With vdW-DF, we obtain for Fe at the Mo position (site 3 of 4) in ordered MoS1.25Se0.75 (P3m1) (1 out of 12) a net spin magnetic moment per cell of 1.993 μB and a maximum site-projected spin moment of 1.230 μB.

With PBEsol, we obtain for the neutral Sr self-interstitial in SrLiN (P42/mmc) (24-site supercell, all Δμ = 0 relative to the elemental phases) (remark: doubtful: it includes the strain energy of another functional's geometry) a defect formation energy of 2.7 eV.

With PBEsol, we obtain for a (11-20) film of YAlO3 (about 8 Å thick (on the ordered crystal's own axes), with S for the outermost O) a ⟨dNN⟩ of 1.991 angstrom, a height difference Δz between the highest and lowest atoms of 8.470 angstrom and a distance from a substituent to the closest unsubstituted atom of the slab of 2.285 angstrom.

Calculations on P at the Si position (next to 3 C) in Si3C (R-3m) (dopant: P, 4.17%) with PBEsol yield a near-Fermi-level density of states (DOS, window half-width ≈ 0.4 eV) of 0.246 states/eV per atom.

With LDA, we obtain for the (001) facet of alpha-sodium metavanadate (film thickness 5.6 Å) an ionization potential of 7.5 eV.

With PBE, we obtain for ordered Al0.5In0.5N (Cm) an InN–AlN mixing energy (P63mc endmembers as reference) of 28.03 meV/atom.

With vdW-DF, we obtain for Zn at the Co position in cobalt aluminate (Fd-3m) (1 out of 4) a net spin magnetic moment per cell of 3 μB and a maximum site-projected spin moment of 2.591 μB.

Calculations on Si5CGe4 (R3m) with PET-OMAD-S (machine-learned potential) yield a volume per atom of 19 Å³ per atom.